rev-vdW-DF2 predicts that MoF6 adsorbed on Si-terminated tetragonal MoSi2(112) precovered with 16.9 Si per nm² (1.24 nm² cell) (remark: the layer rearranges into a lower form than its reference; the layer has a lower arrangement that the search missed) has a minimum adsorbate–surface F–Si distance of 1.71 Å and a longest intra-adsorbate Mo-F bond length of 2.29 Å.
r2SCAN+rVV10 gives atomic F adsorbed on bare 4H-SiC(11-20) (coverage 0.93 per nm²) a shortest F-Si bond length between adsorbate and surface of 1.59 Å.
r2SCAN+rVV10 predicts that atomic F adsorbed on Si(100)-(2×1), with one F on each dimer atom (adsorbate surface density 0.85 × 10¹⁸ m⁻²) (remark: a bond of the surface opens) has a shortest F-Si bond length between adsorbate and surface of 1.59 Å.
rev-vdW-DF2 gives atomic F adsorbed on Si-terminated MnP-type RhSi(011) (axes b < a < c) a minimum adsorbate–surface F–Si distance of 1.62 Å.
rev-vdW-DF2 predicts that atomic F on Si-precovered Ir(111) (16.5 Si/nm²) (periodic surface cell of 1.03 square nanometres) (remark: the layer has a lower arrangement that the search missed; the layer is metastable) has a minimum adsorbate–surface F–Si distance of 1.61 Å.
rev-vdW-DF2 gives atomic F on Si-precovered Ru(0001) (15.7 Si/nm²) (periodic surface cell of 1.02 square nanometres) (remark: the layer is metastable) a minimum adsorbate–surface F–Si distance of 1.62 Å.
rev-vdW-DF2 gives IrF6 on the Si-terminated IrSi(011) surface (axes b < a < c) a minimum adsorbate–surface F–Si distance of 1.69 Å and a longest intra-adsorbate Ir-F bond length of 2.20 Å.
r2SCAN+rVV10 predicts that atomic F adsorbed on α-cristobalite SiO2(101) with 4.9 NH2 per nm² (adsorbate surface density 0.61 × 10¹⁸ m⁻²) (remark: the surface is metastable, as it has a lower form; at best metastable, as a reacted form is lower in r2SCAN+rVV10) has a shortest F-Si bond length between adsorbate and surface of 1.65 Å.
r2SCAN+rVV10 gives CHF3(ads) on bare β-phase Si3N4(0001) (adsorbed as the whole molecule, 0.67 per square nanometre) (remark: the surface is metastable, as it has a lower form; at best metastable, as a reacted form is lower in r2SCAN+rVV10) a shortest F-Si bond length between adsorbate and surface of 1.80 Å, a maximum change in C–F bond length upon adsorption of 0.230 Å and a maximum change in C–H bond length upon adsorption of -0.005 Å.
rev-vdW-DF2 predicts that ClF3 on clean CoSi2(111) with a Si-Co-Si trilayer termination (coverage 0.91 per nm², reacted: split into Cl (on Si) and 3 × F (on Si), 3 Cl-F bonds opened) (remark: distant slab atoms move, so it may depend on the cell's size) has a shortest F-Si bond length between adsorbate and surface of 1.61 Å.
rev-vdW-DF2 predicts that F adatom on Si-terminated NbSi2(10-12) has a minimum adsorbate–surface F–Si distance of 1.71 Å and a minimum adsorbate–surface F–Nb distance of 2.36 Å.
rev-vdW-DF2 gives atomic F adsorbed on Si-terminated Mo5Si3(110) a minimum adsorbate–surface F–Si distance of 1.64 Å.